First-principles data

Ti–O bond cleavage in Ti(OH)₃-OTi(OH)₃ (TiO₂ cluster model) by two HF molecules in aqueous solution (reactants plus 3 explicit H2O, preformed etchant complex conc. 1 M, incoming group attaches to the metal first) was studied in ωB97M-V/SMD//B3LYP-D4 (remark: this method missed its lab check; includes the metal's uptake of water; the metal may hold too few waters; forms with a further bridge, which can be much lower, were left out), where its ΔG(separated reactants → reactant complex) at 25 °C equals 0.5 kJ/mol, its free energy of the Ti–F bond-forming transition state TS1 relative to the isolated reactants at 25 °C equals 20.9 kJ/mol, its Gibbs free energy at 25 °C of intermediate Int1 (after the metal binds a new ligand other than water, before bond cleavage) referenced to the infinitely separated reactants equals 13.2 kJ/mol, its G(TS2, 2 H transfers) − G(separated reactants) at 25 °C equals 15.3 kJ/mol, its ΔG(separated reactants → Int2) at 25 °C, with the bond still intact and a new ligand other than water on the metal equals -26.7 kJ/mol and its Gibbs free energy of the third transition state (Ti–F bond formation with 2 H transfers) relative to the separated reactants at 25 °C equals -2.1 kJ/mol. Within r2SCAN-D4/SMD//B3LYP-D4, the reaction of Y(OH)F(H₂O)–OY(OH)₂(H₂O) (model compound for Y₂O₃) with HF and the H₃O⁺ ion that cleaves the Y–O linkage in water (reactants plus 3 explicit H2O, preformed etchant complex conc. 1 M, incoming group attaches to the metal first) (remark: this method missed its lab check; includes the metal's uptake of water; the metal may hold too few waters; forms with a further bridge, which can be much lower, were left out) is found to have a ΔG(separated reactants → reactant complex) at 25 °C of -169.5 kJ/mol, a free energy of the Y–F bond-forming transition state TS1 relative to the isolated reactants at 25 °C of -164.9 kJ/mol, a ΔG(INT) relative to isolated reactants (bond unbroken, new metal-bound group other than H₂O, T = 25 °C) of -216.4 kJ/mol and a Gibbs free energy change from the separated reactants to the product complex at 25 °C of -172.9 kJ/mol. the reaction of H₃O⁺(aq) with the ScN model cluster Sc(OH)₂(H₂O)-NHSc(OH)₂(H₂O) that hydrolyzes the Sc–N bond (extra explicit H2O: 3, etchant: 1 mol/L, reaction type: hydrolysis) was studied in r2SCAN-D4/SMD//B3LYP-D4 (remark: this method missed its lab check; includes the metal's uptake of water; the metal may hold too few waters; forms with a further bridge, which can be much lower, were left out), where its ΔG(separated reactants → reactant complex) at 25 °C equals -102.8 kJ/mol, its Gibbs energy of the transition state relative to the separated reactants (Sc-N breaks and H transfer, 25 °C) equals -51.3 kJ/mol and its Gibbs free energy change from the separated reactants to the product complex at 25 °C equals -147.4 kJ/mol. Within ωB97M-V/SMD//B3LYP-D4, Si–O bond cleavage in Si(OSiH₃)₂(OH)-OSiH₃ (a cluster model of SiO₂) by aqueous F⁻ in the presence of NH₄⁺ (reactants plus 3 explicit H2O, preformed etchant complex conc. 1 M, associative mechanism) (remark: this method missed its lab check) is found to have a ΔG(separated reactants → reactant complex) at 25 °C of 19.1 kJ/mol, a free energy of the Si–F bond-forming transition state TS1 relative to the isolated reactants at 25 °C of 39.4 kJ/mol, a relative Gibbs energy of the intermediate adduct (25 °C, separated reactants taken as zero) of 24.9 kJ/mol, a relative free energy of TS2 at 25 °C (Si-O cleavage, separated reactants taken as zero) of 70.2 kJ/mol and a Gibbs free energy change from the separated reactants to the product complex at 25 °C of 26.9 kJ/mol. Ge–Si bond cleavage in GeH₂(SiH₃)-SiH₃ (SiGe cluster model) by two HF molecules in aqueous solution (3 extra explicit H2O, [preassociated etchant] = 1 M, direct route, no adduct) was studied in PBE0-D3(BJ)/SMD//B3LYP-D4 (remark: this method missed its lab check), where its ΔG(separated reactants → reactant complex) at 25 °C equals 29.5 kJ/mol, its Gibbs energy of activation Δ‡G with respect to the separate reactants (Ge-F forms as Ge-Si breaks, transfer of 4 H, T = 25 °C) equals 181.7 kJ/mol and its Gibbs free energy change from the separated reactants to the product complex at 25 °C equals 40.7 kJ/mol. hydrolysis of the Ga–As bond in the GaAs cluster model Ga(OH)₂(H₂O)-AsH₂ by H2O in aqueous solution (neat H₂O, hydrolytic route, 2 added explicit H₂O) was studied in r2SCAN-D4/SMD//B3LYP-D4 (remark: this method missed its lab check; includes the metal's uptake of water; the metal may hold too few waters), where its ΔG(separated reactants → reactant complex) at 25 °C equals -12.0 kJ/mol, its Gibbs energy at 25 °C of the hydrogen-transfer transition state TS1 with respect to the infinitely separated reactants equals 54.5 kJ/mol, its Gibbs energy of the reaction intermediate referenced to the infinitely separated reactants (bond still intact, nothing newly coordinated to the metal except water, 25 °C) equals 24.9 kJ/mol and its Gibbs free energy change from the separated reactants to the product complex at 25 °C equals 2.8 kJ/mol. the aqueous cleavage of the Si-O bond of Si(C2H5)(OH)2-OSiH3 (a cluster model of a low-k film or a silane's monolayer) by HF (explicit solvation by 3 further H2O, 1 mol dm⁻³ etchant, by an associative mechanism) was studied in r2SCAN-D4/SMD//B3LYP-D4 (remark: this method missed its lab check), where its ΔG(separated reactants → reactant complex) at 25 °C equals 15.5 kJ/mol, its free energy of intermediate 1 (adduct) at 25 °C with respect to the separated reactants equals 61.7 kJ/mol, its relative Gibbs energy of the adduct INT2 (25 °C, separated reactants as zero) equals 48.0 kJ/mol and its Gibbs free energy change from the separated reactants to the product complex at 25 °C equals 8.5 kJ/mol. Si-N bond breaking by HF₂⁻(aq) in SiCN modeled as a Si(NH₂)₃-N(CH₃)₂ cluster (explicit solvation by 3 further H2O, 1 mol dm⁻³ etchant, by an associative mechanism) was studied in PBE0-D3(BJ)/SMD//B3LYP-D4 (remark: this method missed its lab check), where its ΔG(separated reactants → reactant complex) at 25 °C equals 5.3 kJ/mol, its free energy of the Si–F bond-forming transition state TS1 relative to the isolated reactants at 25 °C equals 31.0 kJ/mol, its relative Gibbs energy of the intermediate adduct (25 °C, separated reactants taken as zero) equals -19.8 kJ/mol, its relative free energy of TS2 at 25 °C (Si-N cleavage, separated reactants taken as zero) equals -8.8 kJ/mol and its Gibbs free energy change from the separated reactants to the product complex at 25 °C equals -38.0 kJ/mol. Within PBE0-D3(BJ)/SMD//B3LYP-D4, the aqueous cleavage of the Si-C bond of Si(OH)3-CH2Cl (a cluster model of a low-k film, as made or after a plasma) by F⁻ (explicit solvation by 3 further H2O, 1 mol dm⁻³ etchant, by an associative mechanism) (remark: this method missed its lab check) is found to have a ΔG(separated reactants → reactant complex) at 25 °C of 4.8 kJ/mol, a free energy of the Si–F bond-forming transition state TS1 relative to the isolated reactants at 25 °C of 46.9 kJ/mol, a relative Gibbs energy of the intermediate adduct (25 °C, separated reactants taken as zero) of 36.4 kJ/mol, a G_rel(TS2) at 25 °C (Si–C bond rupture and H transfer, separated reactants = 0) of 126.0 kJ/mol and a Gibbs free energy change from the separated reactants to the product complex at 25 °C of -68.1 kJ/mol. the aqueous cleavage of the Si-O bond of Si(OSi(OH)3)2F-OSi(OH)3 (a cluster model of SiO2) by OH⁻ (explicit solvation by 3 further H2O, 1 mol dm⁻³ etchant, by an associative mechanism) was studied in LC-ωPBE-D3(BJ)/SMD//B3LYP-D4 (remark: this method missed its lab check), where its ΔG(separated reactants → reactant complex) at 25 °C equals -47.3 kJ/mol, its relative Gibbs energy of TS1 (Si-O bond forming and H transfer, 25 °C, separated reactants taken as zero) equals 6.9 kJ/mol, its relative Gibbs energy of the intermediate adduct (25 °C, separated reactants taken as zero) equals -34.5 kJ/mol, its relative free energy of TS2 at 25 °C (Si-O cleavage, separated reactants taken as zero) equals -7.5 kJ/mol and its Gibbs free energy change from the separated reactants to the product complex at 25 °C equals -36.7 kJ/mol. Within ωB97M-V/C-PCM//B3LYP-D4, the aqueous cleavage of the Si-N bond of Si(NHSiH3)2(OH)-NHSiH3 (a cluster model of silicon nitride) by water (helped by NH4⁺) (explicit solvation by 3 further H2O, 1 mol dm⁻³ etchant, by an associative mechanism) (remark: this method missed its lab check) is found to have a ΔG(separated reactants → reactant complex) at 25 °C of 27.3 kJ/mol, a relative Gibbs energy of TS1 (Si-O bond forming and H transfer, 25 °C, separated reactants taken as zero) of 89.6 kJ/mol, a free energy of intermediate 1 (adduct) at 25 °C with respect to the separated reactants of 45.1 kJ/mol, a relative Gibbs energy of the adduct INT2 (25 °C, separated reactants as zero) of 39.4 kJ/mol and a Gibbs free energy change from the separated reactants to the product complex at 25 °C of -3.7 kJ/mol. the aqueous cleavage of the Si-O bond of Si(OSiH3)2(CH3)-OSiH3 (a cluster model of a low-k organosilicate) by water (helped by NH3) (3 further explicit waters, etchant at 1 mol/L, associative path) was studied in ωB97M-V/C-PCM//B3LYP-D4 (remark: this method missed its lab check), where its ΔG(separated reactants → reactant complex) at 25 °C equals 44.2 kJ/mol, its relative Gibbs energy of TS1 (Si-O bond forming and H transfer, 25 °C, separated reactants taken as zero) equals 72.2 kJ/mol, its relative Gibbs energy of the intermediate adduct (25 °C, separated reactants taken as zero) equals 59.8 kJ/mol, its relative free energy of TS2 at 25 °C (Si-O cleavage, separated reactants taken as zero) equals 80.5 kJ/mol and its Gibbs free energy change from the separated reactants to the product complex at 25 °C equals 33.6 kJ/mol. H₂SO₄-induced rupture of the Zn–O bond of Zn(OH)(H₂O)₂–OZn(OH)(H₂O)₂ in aqueous medium (cluster representing an oxide of In, Ga, Zn or Sn, like IGZO or ITO) (reactants plus 3 explicit H2O, preformed etchant complex conc. 1 M, incoming group attaches to the metal first) was studied in PBE0-D3(BJ)/SMD//B3LYP-D4 (remark: this method missed its lab check; includes the metal's uptake of water; the metal may hold too few waters; forms with a further bridge, which can be much lower, were left out), where its ΔG(separated reactants → reactant complex) at 25 °C equals -116.6 kJ/mol, its free energy of the Zn–O bond-forming transition state TS1 relative to the isolated reactants at 25 °C equals -104.7 kJ/mol, its ΔG(INT) relative to isolated reactants (bond unbroken, new metal-bound group other than H₂O, T = 25 °C) equals -116.3 kJ/mol, its Gibbs free energy of TS2 (Zn–O bond cleavage with H transfer) relative to the separated reactants at 25 °C equals -84.8 kJ/mol and its Gibbs free energy change from the separated reactants to the product complex at 25 °C equals -101.9 kJ/mol. the reaction of H₃O⁺(aq) with the Ta₂O₅ model cluster TaO(OH)₂-OTaO(OH)₂ that hydrolyzes the Ta–O bond (no further explicit waters, etchant at 1 mol/L, hydrolysis) was studied in ωB97M-V/SMD//B3LYP-D4 (remark: this method missed its lab check; includes the metal's uptake of water; the metal may hold too few waters; with so few waters the separated reactants lie too high, so the etchant seems too reactive; forms with a further bridge, which can be much lower, were left out), where its ΔG(separated reactants → reactant complex) at 25 °C equals -70.0 kJ/mol, its Gibbs free energy of activation for Ta–O bond cleavage at 25 °C relative to the separated reactants equals -10.6 kJ/mol and its Gibbs free energy change from the separated reactants to the product complex at 25 °C equals -16.9 kJ/mol. Within PBE0-D3(BJ)/SMD//B3LYP-D4, the aqueous oxidation of the Si-H bond of SiH-H on an edge of a ten-atom cage cut from silicon and capped with H, as on a (100) face (a cluster model of silicon) by peracetic acid (3 further explicit waters, etchant at 1 mol/L, multistep oxidation) (remark: this method missed its lab check) is found to have a ΔG(separated reactants → reactant complex) at 25 °C of 19.2 kJ/mol, a relative Gibbs energy of the intermediate adduct (25 °C, separated reactants taken as zero) of 86.9 kJ/mol, a G(TS2) − G(separated reactants) for H–O bond making, Si–H and O–O bond breaking and H transfer at 25 °C of 114.7 kJ/mol and a Gibbs free energy change from the separated reactants to the product complex at 25 °C of -390.4 kJ/mol. Ge–H bond cleavage in the germanium cluster model Ge(GeH₃)₂(OH)-H by OH⁻ in aqueous solution (explicit solvation by 3 further H2O, 1 mol dm⁻³ etchant, by an associative mechanism) was studied in ωB97M-V/C-PCM//B3LYP-D4 (remark: this method missed its lab check), where its ΔG(separated reactants → reactant complex) at 25 °C equals 10.4 kJ/mol, its relative Gibbs energy of TS1 (Ge-O bond forming and H transfer, 25 °C, separated reactants taken as zero) equals 30.3 kJ/mol, its free energy of intermediate 1 (adduct) at 25 °C with respect to the separated reactants equals 25.2 kJ/mol, its ΔG of the second intermediate vs. separated reactants (bond broken, new group bound to the center, 25 °C) equals 79.9 kJ/mol, its free energy of the third activated complex (H transfer) relative to the sum of the individual reactant free energies at 25 °C equals 81.3 kJ/mol and its Gibbs free energy change from the separated reactants to the product complex at 25 °C equals -12.3 kJ/mol. aqueous-phase Ga–O bond scission via O-attack of NH₂OH on the Ga₂O₃ model cluster Ga(OH)₂(H₂O)-OGa(OH)₂(H₂O) (microsolvated by 3 extra waters, 1 mol/L etchant, metal binds the entering ligand first) was studied in r2SCAN-D4/SMD//B3LYP-D4 (remark: this method missed its lab check; includes the metal's uptake of water; the metal may hold too few waters; forms with a further bridge, which can be much lower, were left out), where its ΔG(separated reactants → reactant complex) at 25 °C equals -25.2 kJ/mol, its relative Gibbs energy of TS1 (Ga-O bond forming and H transfer, 25 °C, separated reactants taken as zero) equals 2.4 kJ/mol, its Gibbs free energy at 25 °C of intermediate Int1 (after the metal binds a new ligand other than water, before bond cleavage) referenced to the infinitely separated reactants equals -5.7 kJ/mol, its G(TS2, 2 H transfers) − G(separated reactants) at 25 °C equals -3.4 kJ/mol, its ΔG(separated reactants → Int2) at 25 °C, with the bond still intact and a new ligand other than water on the metal equals -24.3 kJ/mol and its free energy of the third transition state (Ga-O bond breaking) with respect to the isolated reactants at 25 °C equals 1.2 kJ/mol. Within ωB97M-V/SMD//B3LYP-D4, the aqueous cleavage of the Sn-O bond of Sn(OH)3-OIn(OH)2(H2O) (a cluster model of an oxide of In, Ga, Zn or Sn, such as IGZO or ITO) by H3PO4 (microsolvated by 3 extra waters, 1 mol/L etchant, metal binds the entering ligand first) (remark: this method missed its lab check; includes the metal's uptake of water; the metal may hold too few waters; forms with a further bridge, which can be much lower, were left out) is found to have a ΔG(separated reactants → reactant complex) at 25 °C of -112.1 kJ/mol, a free energy of the Sn–O bond-forming transition state TS1 relative to the isolated reactants at 25 °C of -79.7 kJ/mol, a Gibbs free energy at 25 °C of intermediate Int1 (after the metal binds a new ligand other than water, before bond cleavage) referenced to the infinitely separated reactants of -123.3 kJ/mol, a Gibbs free energy of TS2 (Sn–O bond formation) relative to the separated reactants at 25 °C of -104.6 kJ/mol, a ΔG(separated reactants → Int2) at 25 °C, with the bond still intact and a new ligand other than water on the metal of -130.3 kJ/mol and a free energy of the third transition state (Sn-O bond breaking) with respect to the isolated reactants at 25 °C of -61.9 kJ/mol. the aqueous cleavage of the Si-N bond of Si(OSi(OH)3)(OH)2-NHSiH3 (a cluster model of nitride with silica on it) by HF (explicit solvation by 3 further H2O, 1 mol dm⁻³ etchant, by an associative mechanism) was studied in ωB97M-V/SMD//B3LYP-D4 (remark: this method missed its lab check), where its ΔG(separated reactants → reactant complex) at 25 °C equals 21.1 kJ/mol, its free energy of the Si–F bond-forming transition state TS1 relative to the isolated reactants at 25 °C equals 36.2 kJ/mol, its relative Gibbs energy of the intermediate adduct (25 °C, separated reactants taken as zero) equals -18.2 kJ/mol, its relative free energy of TS2 at 25 °C (Si-N cleavage, separated reactants taken as zero) equals -6.7 kJ/mol and its Gibbs free energy change from the separated reactants to the product complex at 25 °C equals -36.3 kJ/mol. Within PBE0-D3(BJ)/SMD//B3LYP-D4, the wet chemical oxidation of the Si-Si bond of SiH₂(OH)-SiH₃ (Si cluster model) with aqueous H₂O₂ (3 extra explicit H2O, [etchant] = 1 M, multistep oxidation pathway) (remark: this method missed its lab check) is found to have a ΔG(separated reactants → reactant complex) at 25 °C of 18.0 kJ/mol, a free energy of TS1 with respect to the isolated reactants at 25 °C (Si–O formation with 2 H transfers) of 68.9 kJ/mol, a free energy of intermediate 1 (adduct) at 25 °C with respect to the separated reactants of 67.1 kJ/mol, a G(TS2, 2 H transfers) − G(separated reactants) at 25 °C of 67.9 kJ/mol, a relative Gibbs energy of the adduct INT2 (25 °C, separated reactants as zero) of 39.5 kJ/mol and a Gibbs energy of the third transition state relative to the separated reactants (Si-O forms, Si-Si breaks, O-O breaks and H transfer, 25 °C) of 74.0 kJ/mol. Within ωB97M-V/SMD//B3LYP-D4, the aqueous cleavage of the Si-O bond of Si(OSi(OH)3)F2-OSi(OH)3 (a cluster model of SiO2) by H3PO4 (3 further explicit waters, etchant at 1 mol/L, associative path) (remark: this method missed its lab check) is found to have a ΔG(separated reactants → reactant complex) at 25 °C of 19.6 kJ/mol, a relative Gibbs energy of the intermediate adduct (25 °C, separated reactants taken as zero) of 19.2 kJ/mol, a free energy of the second transition state (Si–O bond breaking and 2 hydrogen transfers) with respect to the isolated reactants at 25 °C of 51.4 kJ/mol and a Gibbs free energy change from the separated reactants to the product complex at 25 °C of 32.2 kJ/mol. the aqueous cleavage of the Si-O bond of Si(OSi(OH)3)2(OH)-OSi(OH)3 (a cluster model of SiO2) by F⁻ (explicit solvation by 3 further H2O, 1 mol dm⁻³ etchant, by an associative mechanism) was studied in r2SCAN-D4/SMD//B3LYP-D4 (remark: this method missed its lab check), where its ΔG(separated reactants → reactant complex) at 25 °C equals -19.4 kJ/mol, its free energy of the Si–F bond-forming transition state TS1 relative to the isolated reactants at 25 °C equals 23.3 kJ/mol, its relative Gibbs energy of the intermediate adduct (25 °C, separated reactants taken as zero) equals 16.0 kJ/mol, its relative free energy of TS2 at 25 °C (Si-O cleavage, separated reactants taken as zero) equals 42.5 kJ/mol and its Gibbs free energy change from the separated reactants to the product complex at 25 °C equals 1.8 kJ/mol. the aqueous cleavage of the Ge-H bond of GeH(SiH3)F-H (a cluster model of SiGe) by HF2⁻ (3 further explicit waters, etchant at 1 mol/L, associative path) was studied in r2SCAN-D4/SMD//B3LYP-D4 (remark: this method missed its lab check), where its ΔG(separated reactants → reactant complex) at 25 °C equals 13.3 kJ/mol, its relative Gibbs energy of the intermediate adduct (25 °C, separated reactants taken as zero) equals 13.1 kJ/mol, its free energy of the Ge–H cleavage/H-transfer transition state TS2 at 25 °C relative to the reactants at infinite separation equals 99.0 kJ/mol and its Gibbs free energy change from the separated reactants to the product complex at 25 °C equals -14.2 kJ/mol. Within ωB97M-V/SMD//B3LYP-D4, cleavage of the Si–C bond in Si(OH)₂F-CH₃, a molecular model of low-k organosilicate glass, by aqueous HF (explicit solvation by 3 further H2O, 1 mol dm⁻³ etchant, by an associative mechanism) (remark: this method missed its lab check) is found to have a ΔG(separated reactants → reactant complex) at 25 °C of 20.2 kJ/mol, a relative Gibbs energy of TS1 (Si-F bond forming and H transfer, 25 °C, separated reactants taken as zero) of 50.4 kJ/mol, a relative Gibbs energy of the intermediate adduct (25 °C, separated reactants taken as zero) of 41.7 kJ/mol, a ΔG(TS2) vs. separated reactants (Si–C scission, 2 H transfers, 25 °C) of 150.4 kJ/mol and a Gibbs free energy change from the separated reactants to the product complex at 25 °C of -89.0 kJ/mol. the aqueous cleavage of the Si-Si bond of Si(OH)-Si across the dimer of a nine-atom cage cut from Si(100) and capped with H (a cluster model of silicon) by HF (explicit solvation by 3 further H2O, 1 mol dm⁻³ etchant, by an associative mechanism) was studied in ωB97M-V/C-PCM//B3LYP-D4 (remark: this method missed its lab check), where its ΔG(separated reactants → reactant complex) at 25 °C equals 20.8 kJ/mol, its free energy of intermediate 1 (adduct) at 25 °C with respect to the separated reactants equals 67.5 kJ/mol, its free energy of the Si–Si cleavage transition state TS2 at 25 °C relative to the reactants at infinite separation equals 67.5 kJ/mol, its ΔG of the second intermediate vs. separated reactants (bond broken, new group bound to the center, 25 °C) equals 60.6 kJ/mol, its Gibbs free energy change at 25 °C from the separated reactants to the third transition state (2 H transfers) equals 60.4 kJ/mol and its Gibbs free energy change from the separated reactants to the product complex at 25 °C equals -87.4 kJ/mol. the aqueous cleavage of the Sn-O bond of Sn(OH)3-OIn(OH)2(H2O) (a cluster model of an oxide of In, Ga, Zn or Sn, such as IGZO or ITO) by H2O2 (keeping its O-O bond) (microsolvated by 3 extra waters, 1 mol/L etchant, metal binds the entering ligand first) was studied in LC-ωPBE-D3(BJ)/SMD//B3LYP-D4 (remark: this method missed its lab check; includes the metal's uptake of water; the metal may hold too few waters; forms with a further bridge, which can be much lower, were left out), where its ΔG(separated reactants → reactant complex) at 25 °C equals -67.9 kJ/mol, its free energy of the Sn–O bond-forming transition state TS1 relative to the isolated reactants at 25 °C equals -54.8 kJ/mol, its Gibbs free energy at 25 °C of intermediate Int1 (after the metal binds a new ligand other than water, before bond cleavage) referenced to the infinitely separated reactants equals -82.7 kJ/mol, its ΔG(separated reactants → Int2) at 25 °C, with the bond still intact and a new ligand other than water on the metal equals -85.5 kJ/mol, its free energy of the third transition state (Sn-O bond breaking) with respect to the isolated reactants at 25 °C equals -39.8 kJ/mol and its Gibbs free energy change from the separated reactants to the product complex at 25 °C equals -42.1 kJ/mol. Within LC-ωPBE-D3(BJ)/SMD//B3LYP-D4, the HF-induced splitting of the Si–N bond in a water-solvated silicon nitride cluster (Si(NH₂)₂F-NHSiH₃) (explicit solvation by 6 further H2O, 1 mol dm⁻³ etchant, by an associative mechanism) (remark: this method missed its lab check) is found to have a ΔG(separated reactants → reactant complex) at 25 °C of 13.9 kJ/mol, a free energy of the Si–F bond-forming transition state TS1 relative to the isolated reactants at 25 °C of 24.3 kJ/mol, a free energy of intermediate 1 (adduct) at 25 °C with respect to the separated reactants of -36.5 kJ/mol, a Gibbs free energy of TS2 (Si–O bond formation) relative to the separated reactants at 25 °C of 16.1 kJ/mol, a relative Gibbs energy of the adduct INT2 (25 °C, separated reactants as zero) of 0.2 kJ/mol and a Gibbs free energy of the third intermediate (adduct) relative to the separated reactants at 25 °C of -19.2 kJ/mol. the aqueous oxidation of the Ge-H bond of GeH(GeH3)2-H (a cluster model of germanium) by H2O2 with H3O⁺ (3 additional explicit water molecules, 1 M preassociated etchant, single-step oxidation) was studied in LC-ωPBE-D3(BJ)/SMD//B3LYP-D4 (remark: this method missed its lab check), where its ΔG(separated reactants → reactant complex) at 25 °C equals 16.2 kJ/mol, its Gibbs energy of the transition state relative to the separated reactants (Ge-O forms, H-O forms, Ge-H breaks, O-O breaks and H transfer, 25 °C) equals 141.2 kJ/mol and its Gibbs free energy change from the separated reactants to the product complex at 25 °C equals -357.5 kJ/mol. Within ωB97M-V/SMD//B3LYP-D4, the aqueous oxidation of the Si-Si bond of SiH2(OH)-SiH2OH (a cluster model of silicon) by peracetic acid (3 further explicit waters, etchant at 1 mol/L, multistep oxidation) (remark: this method missed its lab check) is found to have a ΔG(separated reactants → reactant complex) at 25 °C of 20.5 kJ/mol, a free energy of TS1 with respect to the isolated reactants at 25 °C (Si–O formation with 2 H transfers) of 63.6 kJ/mol, a relative Gibbs energy of the intermediate adduct (25 °C, separated reactants taken as zero) of 60.0 kJ/mol, a G_rel of TS2 (Si–O formation, Si–Si and O–O scission, 25 °C, zero at isolated reactants) of 73.5 kJ/mol and a Gibbs free energy change from the separated reactants to the product complex at 25 °C of -562.5 kJ/mol. Ta-O bond breaking by HF₂⁻(aq) in Ta₂O₅ modeled as a TaO(OH)₂-OTaO(OH)₂ cluster (microsolvated by 3 extra waters, 1 mol/L etchant, metal binds the entering ligand first) was studied in ωB97M-V/SMD//B3LYP-D4 (remark: this method missed its lab check; includes the metal's uptake of water; the metal may hold too few waters; forms with a further bridge, which can be much lower, were left out), where its ΔG(separated reactants → reactant complex) at 25 °C equals -49.2 kJ/mol, its relative Gibbs energy of TS1 (Ta-F bond forming and H transfer, 25 °C, separated reactants taken as zero) equals -27.1 kJ/mol, its Gibbs free energy at 25 °C of intermediate Int1 (after the metal binds a new ligand other than water, before bond cleavage) referenced to the infinitely separated reactants equals -100.2 kJ/mol, its Gibbs free energy of TS2 (Ta–F bond formation with H transfer) relative to the separated reactants at 25 °C equals -84.1 kJ/mol, its ΔG(separated reactants → Int2) at 25 °C, with the bond still intact and a new ligand other than water on the metal equals -162.6 kJ/mol and its Gibbs free energy change at 25 °C from the separated reactants to the third transition state (2 H transfers) equals -101.6 kJ/mol. Si–O bond scission in aqueous Si(OH)₂F-OSiH₃, a molecular model of SiO₂, by H2O with the aid of H₃PO₄ (explicit solvation by 3 further H2O, 1 mol dm⁻³ etchant, by an associative mechanism) was studied in DLPNO-CCSD(T)/CBS//B3LYP-D4 plus ωB97M-V/SMD solvation (remark: this method missed its lab check), where its ΔG(separated reactants → reactant complex) at 25 °C equals 38.4 kJ/mol, its free energy of the Si–O bond-forming transition state TS1 relative to the isolated reactants at 25 °C equals 60.5 kJ/mol, its free energy of intermediate 1 (adduct) at 25 °C with respect to the separated reactants equals 55.8 kJ/mol, its G_rel of the 2nd TS (H transfer, 25 °C, reference: reactants at infinite separation) equals 64.9 kJ/mol, its relative Gibbs energy of the adduct INT2 (25 °C, separated reactants as zero) equals 61.3 kJ/mol and its free energy of the third activated complex (H transfer) relative to the sum of the individual reactant free energies at 25 °C equals 69.6 kJ/mol. Within PBE0-D3(BJ)/SMD//B3LYP-D4, Si-C bond breaking by acid hydrolysis (H₃O⁺, aqueous) in the SiF₃-CH₃ cluster model of a low-dielectric-constant organosilicate (explicit solvation by 2 further H2O, 1 mol dm⁻³ etchant, by an associative mechanism) (remark: this method missed its lab check; probably too high, as the hydronium must stay beside the bond) is found to have a ΔG(separated reactants → reactant complex) at 25 °C of 34.4 kJ/mol, a relative Gibbs energy of the intermediate adduct (25 °C, separated reactants taken as zero) of 70.6 kJ/mol, a Gibbs energy of the second transition state relative to the separated reactants (Si-O forms, Si-C breaks and 2 H transfers, 25 °C) of 181.2 kJ/mol and a Gibbs free energy change from the separated reactants to the product complex at 25 °C of -16.3 kJ/mol.